Relaxed structures from a DFT study of interstitial H near the interface of amorphous ZrO2 on amorphous Al2O3

They can include metastable forms and reference structures, such as a clean host or a free molecule. Learned potentials proposed many of the starting structures, and made any amorphous part.

A periodic cell (Al52HO158Zr40, net moment 1 μB), relaxed in r2SCAN:
251
Lattice="11 0 0 0 11 0 0 0 23.5601" pbc="T T T"
Al 7.755 5.627 0.049
O 0.714 4.493 0.078
Al 3.327 7.093 0.064
Zr 0.047 6.544 0.151
Zr 4.611 2.25 0.439
O 9.608 3.08 0.447
Zr 1.121 9.436 0.364
O 2.322 0.132 0.536
O 3.751 5.364 0.527
O 7.135 7.193 0.558
Zr 8.118 1.809 0.85
Zr 4.497 9.932 0.994
O 10.135 8.3 1.055
Zr 8.06 8.863 1.073
O 1.695 7.541 1.258
O 4.408 7.718 1.404
O 8.569 10.942 1.443
O 0.862 1.912 1.635
O 7.428 4.884 1.655
O 6.315 9.762 1.732
Zr 5.388 5.728 1.917
O 4.272 1.062 2.005
O 4.949 3.63 2.028
Zr 10.957 3.816 2.077
O 10.3 5.88 2.106
O 0.805 9.814 2.395
O 6.905 1.608 2.606
O 3.357 9.825 2.65
Zr 2.114 0.55 2.671
O 1.574 4.241 3.068
Zr 10.652 7.996 3.064
O 8.502 8.917 3.131
Zr 2.995 7.883 3.211
O 9.475 3.382 3.41
O 3.926 6.089 3.386
O 6.623 6.678 3.396
Zr 7.392 10.774 3.39
Zr 5.111 2.365 3.635
Zr 8.304 5.247 3.553
O 1.286 7.002 3.884
O 3.211 1.477 4.155
H 0.281 1.776 4.233
O 6.759 3.888 4.225
O 8.985 0.669 4.273
O 0.76 0.951 4.396
O 9.404 6.938 4.429
O 6.077 9.587 4.477
Zr 2.559 5 4.58
O 4.257 3.849 4.749
Zr 7.426 7.915 4.861
O 10.947 8.959 4.943
Zr 8.279 2.541 5.014
O 3.439 8.424 5.109
O 6.387 1.466 5.202
O 1.694 3.386 5.633
Zr 10.291 10.754 5.58
O 7.488 5.937 5.7
O 8.526 9.527 5.738
Zr 5.732 4.748 5.981
Zr 2.351 1.447 6.067
Zr 10.834 7.155 6.115
Zr 4.753 9.456 6.148
O 1.533 5.928 6.188
O 4.127 0.436 6.35
O 10.005 1.959 6.294
O 10.144 5.165 6.309
O 4.104 5.938 6.455
O 6.453 8.294 6.66
O 1.262 10.873 6.668
O 7.63 3.422 6.763
O 4.798 3.267 7.221
Zr 0.696 4.134 7.232
Zr 5.774 1.447 7.417
Zr 8.432 5.209 7.547
O 1.075 8.121 7.46
O 7.782 0.766 7.641
Zr 7.775 9.651 7.62
O 9.926 10.451 7.63
Zr 2.842 6.913 7.699
O 9.353 7.311 7.68
O 1.619 2.342 7.929
O 5.808 10.37 7.936
O 6.374 5.323 7.968
O 3.724 8.77 7.967
Zr 9.524 1.614 8.258
O 9.98 3.73 8.442
Zr 0.775 9.899 8.46
O 1.512 5.464 8.569
O 4.007 1.044 8.934
Zr 5.076 4.236 9.047
O 6.197 2.453 9.221
O 4.076 6.086 9.433
O 0.026 0.782 9.519
O 8.392 9.279 9.517
Zr 4.324 10.073 9.542
O 8.577 5.585 9.583
Zr 2.26 1.805 9.825
O 3.2 3.678 9.821
O 2.206 10.457 9.83
Zr 9.477 7.446 9.919
O 0.061 8.757 10.029
O 8.921 2.17 10.146
O 5.795 8.514 10.157
O 2.274 7.434 10.298
Zr 2.094 5.363 10.522
Zr 9.592 4.053 10.631
O 0.806 3.715 10.651
O 5.848 10.97 10.703
Zr 5.633 1.912 11.106
O 5.593 4.072 11.084
O 10.67 6.085 11.094
Zr 4.49 7.289 11.085
Zr 7.293 9.625 11.214
Zr 10.197 0.855 11.468
O 3.714 1.626 11.482
O 3.688 9.138 11.462
O 8.475 7.856 11.616
Zr 1.572 8.969 11.582
O 1.294 1.445 11.783
O 8.235 0.338 11.953
O 8.251 4.476 12.158
O 3.261 5.938 12.21
O 6.184 6.585 12.216
O 10.174 2.733 12.286
Al 6.528 4.85 12.293
O 10.952 10.111 12.307
Al 0.881 3.183 12.382
Al 2.747 1.235 12.938
O 6.484 2.119 12.94
Al 10.787 6.3 12.877
O 1.148 7.476 13.03
Al 7.57 7.359 13.137
O 0.7 4.804 13.203
O 6.976 9.11 13.185
O 2.123 10.475 13.408
Al 8.125 1.352 13.527
O 2.227 2.916 13.554
O 9.126 6.328 13.697
O 4.255 0.652 13.843
Al 2.768 6.603 13.815
O 9.828 0.75 13.873
O 6.631 4.639 14.054
Al 8.418 4.566 14.149
O 3.574 8.199 14.146
Al 0.33 10.681 14.07
Al 5.634 1.546 14.411
Al 3.591 10.02 14.437
O 8.653 2.834 14.472
O 7.039 0.479 14.728
O 4.397 5.878 14.671
Al 1.542 4.089 14.849
O 6.791 7.323 14.917
Al 6.868 9.71 14.854
O 0.87 1.201 15.082
Al 10.233 2.127 15.1
Al 4.928 7.546 15.194
Al 5.414 4.63 15.316
O 1.963 5.832 15.253
O 10.828 9.643 15.408
O 10.842 3.839 15.482
O 5.198 9.501 15.451
O 5.229 2.833 15.565
O 8.239 9.185 15.835
O 8.436 5.216 15.969
O 3.06 10.78 15.961
Al 8.212 7.316 16.095
Al 2.197 1.327 16.234
O 2.398 3.186 16.176
O 9.988 7.083 16.391
O 9.653 1.226 16.514
Al 10.248 5.189 16.608
Al 9.334 10.424 16.551
Al 0.064 8.456 16.695
O 4.326 7.372 16.858
Al 2.271 6.247 16.996
O 5.861 4.896 17.067
Al 4.359 10.297 17.173
Al 5.506 2.414 17.332
O 1.634 7.915 17.341
O 5.29 0.742 17.432
O 7.25 2.848 17.536
Al 7.65 4.655 17.503
O 0.723 5.496 17.537
O 7.362 7.168 17.68
Al 8.517 1.661 17.758
O 10.35 9.692 17.827
O 8.028 10.982 17.81
O 2.487 1.537 17.94
Al 2.534 3.38 17.968
Al 5.618 7.627 18.01
O 9.576 4.362 18.098
O 3.197 5.171 18.076
O 5.557 9.352 18.208
O 2.993 10.06 18.394
O 4.41 3.161 18.596
Al 4.91 4.979 18.643
Al 2.145 8.649 18.877
Al 6.91 10.233 18.906
O 1.153 3.533 19.131
Al 0.144 5.044 19.213
O 7.61 5.114 19.244
O 9.122 2.057 19.335
Al 2.692 0.489 19.445
O 5.311 6.581 19.366
Al 10.688 10.366 19.435
Al 8.016 6.956 19.453
O 9.749 6.848 19.645
O 0.861 0.614 19.732
O 7.687 8.85 19.706
Al 8.8 3.837 19.774
O 0.691 8.978 19.843
O 1.135 6.231 20.158
O 3.062 7.909 20.159
O 6.696 0.421 20.28
Al 0.995 2.284 20.371
O 2.748 1.984 20.468
O 5.353 4.425 20.464
Al 3.98 3.199 20.574
Al 0.018 7.541 20.597
O 9.45 10.793 20.594
Al 8.255 1.279 20.737
O 10.239 4.264 20.721
O 3.757 10.62 20.76
Al 2.705 6.298 20.991
O 7.839 3.044 21.076
Al 5.736 6.068 21.191
O 7.269 6.955 21.161
O 2.978 4.514 21.319
Al 7.254 8.686 21.41
Al 3.975 8.863 21.378
Al 5.274 0.286 21.457
O 5.064 2.213 21.596
O 5.668 9.357 21.727
Al 6.372 3.457 21.861
O 4.335 6.939 21.934
O 0.414 2.388 22.059
O 0.073 8.062 22.301
Al 9.499 10.628 22.347
O 8.419 0.998 22.516
Al 10.326 3.849 22.506
O 6.399 5.064 22.614
O 1.963 6.342 22.646
O 8.401 9.271 22.613
O 9.405 5.495 22.962
O 3.121 8.902 23.033
Al 2.486 4.527 23.088
O 0.045 10.946 23.084
O 5.103 0.356 23.239
O 2.738 2.751 23.402
Al 1.24 1.515 23.457
O 6.558 2.697 23.523

A periodic cell (Al52HO158Zr40, charge -2, net moment 1 μB), relaxed in r2SCAN:
251
Lattice="11 0 0 0 11 0 0 0 23.5601" pbc="T T T"
O 6.574 2.687 0.021
O 0.709 4.504 0.052
Zr 0.026 6.543 0.145
Al 3.318 7.109 0.095
O 9.611 3.129 0.325
Zr 1.095 9.447 0.337
O 2.298 0.117 0.536
Zr 4.622 2.222 0.473
O 3.758 5.379 0.54
O 7.096 7.25 0.473
Zr 8.164 1.897 1.019
O 10.056 8.312 0.97
Zr 7.998 8.924 1.033
Zr 4.426 9.971 1.065
O 1.661 7.548 1.28
O 8.549 10.971 1.427
O 4.367 7.739 1.457
O 0.793 1.89 1.607
O 7.386 4.937 1.573
O 6.27 9.777 1.752
Zr 5.384 5.728 1.935
O 4.252 1.022 2.006
Zr 10.843 3.778 2.027
O 10.228 5.905 2.038
O 4.936 3.621 2.061
O 0.685 9.815 2.315
O 6.793 1.506 2.615
Zr 1.987 0.572 2.743
O 3.252 9.822 2.718
O 9.077 3.062 2.866
O 1.535 4.205 2.96
Zr 10.533 8.049 2.969
O 8.476 8.885 3.087
Zr 2.951 7.87 3.246
O 3.887 6.075 3.388
O 6.624 6.642 3.397
Zr 8.328 5.176 3.47
Zr 7.346 10.729 3.457
Zr 5.119 2.327 3.654
O 1.188 6.996 3.897
O 3.208 1.579 4.112
O 8.989 0.645 4.215
O 6.79 3.857 4.223
O 9.44 6.928 4.426
O 6.011 9.522 4.449
O 0.916 0.705 4.464
Zr 2.567 4.829 4.465
O 4.3 3.844 4.781
H 9.386 4.223 4.847
O 10.936 9.007 4.833
Zr 8.345 2.512 4.935
Zr 7.455 7.859 4.871
O 6.423 1.417 5.203
O 3.364 8.345 5.165
Zr 10.332 10.798 5.527
O 1.607 3.338 5.598
O 7.519 5.927 5.728
O 8.457 9.555 5.694
Zr 0.165 7.152 5.791
Zr 2.284 1.392 5.971
Zr 5.81 4.692 6.006
O 1.732 5.834 6.099
Zr 4.747 9.414 6.137
O 4.127 0.391 6.279
O 9.982 1.893 6.264
O 4.278 5.946 6.562
O 6.412 8.246 6.616
O 7.673 3.439 6.724
O 10.277 5.579 6.708
O 1.292 10.842 6.789
O 4.843 3.213 7.219
Zr 0.72 4.146 7.238
Zr 5.78 1.36 7.404
O 1.045 8.033 7.405
Zr 8.436 5.226 7.577
O 9.927 10.388 7.581
O 7.764 0.719 7.674
Zr 2.927 6.861 7.671
Zr 7.822 9.481 7.65
O 1.615 2.358 7.917
O 5.796 10.294 7.935
O 6.405 5.26 8.036
O 8.803 7.573 7.962
O 3.697 8.737 7.977
Zr 9.491 1.555 8.233
O 9.985 3.676 8.389
Zr 0.739 9.82 8.435
O 1.617 5.42 8.539
O 3.952 0.974 8.88
Zr 5.069 4.181 9.037
O 6.154 2.381 9.24
O 0.008 0.736 9.505
O 4.094 6.049 9.46
Zr 4.302 10.039 9.526
O 8.616 5.543 9.607
O 8.468 9.549 9.666
Zr 2.247 1.754 9.773
O 3.193 3.633 9.847
O 2.175 10.391 9.848
Zr 9.397 7.5 9.946
O 8.92 2.157 10.129
O 0.054 8.697 10.051
O 5.814 8.491 10.153
O 2.282 7.407 10.316
Zr 2.103 5.344 10.516
O 0.781 3.72 10.644
Zr 9.604 4.037 10.608
O 5.782 10.956 10.722
Zr 5.638 1.898 11.138
O 5.613 4.053 11.083
O 10.659 6.083 11.094
Zr 4.5 7.267 11.083
Zr 7.261 9.672 11.235
Zr 10.163 0.824 11.432
O 3.712 1.595 11.463
O 3.692 9.106 11.476
O 8.389 7.865 11.627
Zr 1.566 8.957 11.555
O 1.278 1.429 11.754
O 8.184 0.402 11.991
O 8.264 4.466 12.174
O 3.258 5.916 12.223
O 6.164 6.569 12.242
O 10.161 2.689 12.283
Al 6.54 4.839 12.291
O 10.925 10.099 12.314
Al 0.862 3.158 12.362
Al 2.733 1.224 12.907
Al 10.783 6.29 12.86
O 6.463 2.153 12.982
O 1.148 7.461 13.042
O 0.671 4.777 13.207
Al 7.536 7.373 13.154
O 6.961 9.126 13.227
O 2.109 10.475 13.398
Al 8.116 1.379 13.549
O 2.215 2.901 13.533
O 9.12 6.347 13.7
O 4.238 0.66 13.85
Al 2.753 6.611 13.809
O 9.794 0.729 13.92
Al 8.425 4.58 14.132
O 6.638 4.655 14.059
Al 0.309 10.679 14.061
O 3.562 8.204 14.163
Al 5.611 1.557 14.431
Al 3.571 10.022 14.427
O 8.66 2.851 14.489
O 4.388 5.893 14.688
O 7.025 0.508 14.76
Al 1.533 4.078 14.829
O 6.78 7.317 14.937
Al 6.865 9.743 14.875
O 0.863 1.201 15.073
Al 10.23 2.125 15.107
O 1.954 5.823 15.247
Al 4.922 7.557 15.2
Al 5.421 4.652 15.314
O 10.832 9.649 15.42
O 10.846 3.834 15.495
O 5.193 9.513 15.46
O 5.216 2.863 15.564
O 8.24 9.196 15.841
O 8.44 5.23 15.965
O 3.037 10.76 15.956
Al 8.215 7.322 16.09
Al 2.194 1.318 16.22
O 2.396 3.178 16.161
O 9.989 7.092 16.396
O 9.667 1.24 16.538
Al 10.245 5.189 16.602
Al 9.34 10.438 16.55
Al 0.061 8.465 16.708
O 4.335 7.406 16.868
Al 2.253 6.241 16.986
O 5.871 4.918 17.062
Al 4.367 10.287 17.152
Al 5.503 2.422 17.317
O 1.635 7.914 17.341
O 5.268 0.755 17.365
O 7.246 2.853 17.528
Al 7.653 4.658 17.493
O 0.712 5.503 17.538
O 7.374 7.189 17.68
Al 8.516 1.67 17.768
O 10.345 9.706 17.836
O 8.02 10.994 17.806
O 2.484 1.526 17.926
Al 2.552 3.369 17.953
O 3.198 5.174 18.049
Al 5.634 7.649 18.011
O 9.57 4.352 18.081
O 5.581 9.377 18.211
O 3.012 10.05 18.387
O 4.409 3.165 18.563
Al 4.906 4.989 18.633
Al 2.156 8.646 18.877
Al 6.937 10.237 18.928
O 1.168 3.534 19.116
Al 0.153 5.044 19.211
O 7.616 5.129 19.228
O 9.116 2.067 19.342
Al 2.71 0.482 19.435
O 5.312 6.596 19.353
Al 8.034 6.961 19.443
Al 10.688 10.374 19.453
O 9.768 6.845 19.631
O 0.881 0.609 19.731
O 7.724 8.853 19.703
Al 8.792 3.846 19.762
O 0.694 8.977 19.826
O 1.149 6.224 20.161
O 3.059 7.912 20.17
O 6.699 0.438 20.281
O 2.782 1.989 20.437
Al 1.029 2.282 20.357
O 5.331 4.438 20.424
Al 3.996 3.213 20.594
Al 0.033 7.54 20.594
O 9.451 10.822 20.603
O 10.242 4.272 20.687
Al 8.255 1.308 20.769
O 3.752 10.621 20.76
Al 2.713 6.3 21.017
O 7.819 3.071 21.052
O 7.274 6.954 21.141
Al 5.734 6.064 21.168
O 2.978 4.511 21.342
Al 7.262 8.683 21.402
Al 3.979 8.86 21.392
Al 5.275 0.276 21.465
O 5.077 2.225 21.62
O 5.677 9.359 21.669
Al 6.398 3.43 21.928
O 4.346 6.94 21.931
O 0.462 2.407 22.03
O 0.099 8.072 22.281
Al 9.472 10.695 22.372
O 8.428 1.07 22.542
Al 10.356 3.87 22.456
O 6.392 5.064 22.577
O 8.386 9.318 22.584
O 1.976 6.355 22.662
O 9.396 5.543 22.895
O 3.135 8.9 23.046
O 0.048 10.97 23.047
Al 2.489 4.528 23.117
O 5.062 0.326 23.236
O 2.752 2.752 23.429
Al 1.242 1.512 23.455
Al 7.743 5.687 23.546

A periodic cell (Al52HO158Zr40, charge -1), relaxed in r2SCAN:
251
Lattice="11 0 0 0 11 0 0 0 23.5601" pbc="T T T"
O 0.726 4.497 0.054
Zr 0.033 6.521 0.189
O 9.622 3.087 0.323
Zr 1.113 9.447 0.316
O 2.321 0.103 0.466
Zr 4.623 2.208 0.467
O 3.874 5.325 0.479
O 7.014 7.194 0.489
Zr 8.133 1.879 0.952
O 9.899 8.149 1.002
Zr 7.942 8.867 1.032
Zr 4.403 9.973 1.04
O 4.327 7.696 1.45
O 8.499 10.953 1.396
O 1.376 7.602 1.455
O 0.826 1.868 1.557
O 7.391 4.892 1.559
O 6.219 9.741 1.763
Zr 5.406 5.676 1.942
O 4.237 0.991 2
Zr 10.883 3.689 2.003
O 4.936 3.597 2.069
O 10.167 5.705 2.107
O 0.556 9.929 2.231
O 6.799 1.538 2.578
O 3.144 9.777 2.64
Zr 1.979 0.566 2.733
Zr 10.612 8.108 2.942
O 9.18 3.131 2.959
O 1.521 4.2 2.991
O 8.469 8.931 3.088
Zr 2.966 7.829 3.248
Zr 8.334 5.254 3.432
O 3.918 6.04 3.39
O 6.708 6.637 3.356
Zr 7.362 10.747 3.394
Zr 5.118 2.312 3.665
O 1.207 6.977 3.937
O 3.206 1.575 4.103
O 6.861 3.914 4.2
O 8.957 0.648 4.26
O 0.914 0.719 4.449
O 9.446 6.94 4.363
Zr 2.583 4.819 4.497
O 6.065 9.575 4.472
O 4.335 3.839 4.781
O 10.989 9.032 4.797
H 9.218 4.31 4.924
Zr 7.484 7.909 4.889
Zr 8.345 2.53 4.985
O 3.422 8.373 5.111
O 6.414 1.499 5.205
Zr 10.346 10.804 5.537
O 1.624 3.344 5.609
O 7.504 5.99 5.747
O 8.555 9.483 5.742
Zr 0.173 7.167 5.795
Zr 2.29 1.394 5.978
Zr 5.83 4.71 6.018
O 1.739 5.84 6.116
Zr 4.765 9.436 6.154
O 4.14 0.411 6.278
O 10.001 1.933 6.263
O 4.279 5.958 6.554
O 6.43 8.287 6.63
O 7.663 3.471 6.738
O 10.28 5.574 6.67
O 1.293 10.843 6.773
O 4.842 3.236 7.233
Zr 0.723 4.154 7.255
Zr 5.782 1.387 7.422
O 1.056 8.048 7.396
O 7.782 0.74 7.634
Zr 8.441 5.278 7.595
O 9.943 10.422 7.597
Zr 2.934 6.864 7.694
Zr 7.839 9.503 7.676
O 1.614 2.359 7.917
O 5.809 10.321 7.949
O 6.408 5.28 8.042
O 8.818 7.566 7.98
O 3.705 8.752 7.962
Zr 9.507 1.576 8.242
O 9.988 3.701 8.399
Zr 0.75 9.835 8.449
O 1.605 5.435 8.552
O 3.959 0.988 8.883
Zr 5.074 4.195 9.05
O 6.166 2.391 9.247
O 0.023 0.752 9.512
O 4.098 6.061 9.458
Zr 4.31 10.051 9.533
O 8.614 5.554 9.624
O 8.475 9.558 9.674
Zr 2.249 1.767 9.784
O 3.194 3.648 9.846
O 2.185 10.403 9.849
Zr 9.407 7.506 9.967
O 0.064 8.706 10.048
O 8.926 2.162 10.128
O 5.817 8.501 10.152
O 2.29 7.418 10.31
Zr 2.103 5.352 10.529
O 0.786 3.723 10.649
Zr 9.604 4.043 10.622
O 5.783 10.964 10.728
Zr 5.636 1.906 11.146
O 5.609 4.058 11.093
O 10.661 6.088 11.104
Zr 4.504 7.278 11.089
Zr 7.26 9.68 11.247
Zr 10.167 0.828 11.442
O 3.71 1.604 11.465
O 3.697 9.116 11.478
O 8.394 7.877 11.639
Zr 1.573 8.961 11.566
O 1.28 1.431 11.764
O 8.186 0.405 11.994
O 8.262 4.469 12.183
O 3.259 5.925 12.221
O 6.166 6.572 12.245
O 10.164 2.696 12.288
Al 6.537 4.841 12.302
O 10.931 10.1 12.313
Al 0.867 3.162 12.369
Al 2.735 1.226 12.913
Al 10.781 6.295 12.873
O 6.467 2.153 12.984
O 1.149 7.465 13.043
O 0.676 4.784 13.211
Al 7.534 7.376 13.159
O 6.95 9.128 13.23
O 2.113 10.471 13.404
O 2.222 2.909 13.536
Al 8.118 1.377 13.556
O 9.115 6.35 13.708
O 4.244 0.654 13.842
Al 2.751 6.609 13.812
O 9.799 0.73 13.915
O 6.63 4.642 14.068
Al 8.419 4.577 14.143
Al 0.312 10.678 14.062
O 3.567 8.2 14.159
Al 5.614 1.551 14.426
Al 3.579 10.021 14.431
O 8.661 2.849 14.494
O 4.383 5.875 14.682
O 7.024 0.505 14.767
Al 1.534 4.085 14.831
O 6.774 7.314 14.935
Al 6.86 9.738 14.882
O 0.869 1.204 15.064
Al 10.235 2.127 15.104
Al 4.919 7.542 15.195
Al 5.407 4.63 15.318
O 1.948 5.831 15.253
O 10.833 9.651 15.423
O 10.848 3.838 15.5
O 5.189 9.509 15.472
O 5.216 2.833 15.585
O 8.241 9.189 15.839
O 8.437 5.227 15.967
O 3.054 10.779 15.96
Al 8.218 7.313 16.078
Al 2.192 1.327 16.215
O 2.396 3.185 16.16
O 9.99 7.088 16.392
O 9.679 1.237 16.534
Al 9.342 10.434 16.547
Al 10.247 5.191 16.607
Al 0.058 8.461 16.706
O 4.317 7.378 16.859
Al 2.258 6.251 16.989
O 5.861 4.91 17.062
Al 4.358 10.282 17.165
Al 5.506 2.399 17.34
O 1.628 7.919 17.352
O 5.286 0.727 17.46
Al 7.644 4.668 17.499
O 7.246 2.855 17.55
O 0.709 5.519 17.553
O 7.373 7.169 17.668
O 8.02 0 17.789
Al 8.528 1.673 17.759
O 10.34 9.694 17.84
O 2.465 1.531 17.924
Al 2.532 3.375 17.951
Al 5.628 7.622 17.99
O 9.562 4.359 18.087
O 3.181 5.173 18.064
O 5.557 9.344 18.208
O 2.994 10.05 18.395
O 4.388 3.156 18.56
Al 4.888 4.973 18.62
Al 2.134 8.65 18.887
Al 6.902 10.254 18.884
O 1.148 3.543 19.114
Al 0.135 5.057 19.221
O 7.613 5.134 19.243
O 9.142 2.051 19.336
O 5.309 6.577 19.338
Al 2.687 0.49 19.427
Al 8.046 6.976 19.423
Al 10.668 10.364 19.454
O 9.776 6.845 19.631
O 0.859 0.603 19.723
O 7.72 8.873 19.663
Al 8.786 3.833 19.753
O 0.68 8.974 19.858
O 1.123 6.21 20.229
O 3.041 7.905 20.179
O 6.692 0.43 20.268
Al 0.992 2.28 20.336
O 2.747 1.992 20.439
O 5.321 4.415 20.412
Al 3.969 3.206 20.582
Al 0.016 7.539 20.626
O 9.437 10.803 20.614
Al 8.253 1.287 20.744
O 10.225 4.263 20.693
O 3.735 10.634 20.76
O 7.803 3.038 21.022
Al 2.7 6.297 21.027
Al 5.786 6.044 21.106
O 7.291 6.981 21.119
O 2.968 4.518 21.346
Al 5.271 0.286 21.449
Al 7.258 8.71 21.358
Al 3.974 8.89 21.353
O 5.052 2.212 21.604
O 5.668 9.365 21.645
Al 6.376 3.422 21.875
O 4.4 6.922 21.882
O 0.452 2.398 22.023
O 0.108 8.046 22.329
Al 9.448 10.673 22.382
O 8.405 1.056 22.531
Al 10.352 3.863 22.454
O 6.441 5.053 22.513
O 8.357 9.299 22.593
O 2.046 6.382 22.749
O 9.404 5.525 22.917
O 3.169 8.856 23.04
O 0.038 10.939 23.031
Al 2.513 4.52 23.12
O 5.085 0.321 23.23
Al 1.264 1.489 23.402
O 2.76 2.745 23.419
O 6.556 2.696 23.545
Al 7.74 5.668 23.533
Al 3.557 7.054 23.515
